Computed values

At the DFT-HSE06 level, a Ge-for-Si substitution paired with antisite Si on the C sublattice in 4H-silicon carbide (hk configuration, Si(h) and C(k) sites, total magnetic moment 1 μ_B for q = +1 and 0 μ_B for q = 0) (remark: the same atoms are lower as another defect; such values missed their lab check) shows a luminescence band width at 0 K for capture of an electron by the defect with charge +1 of 0.40 eV.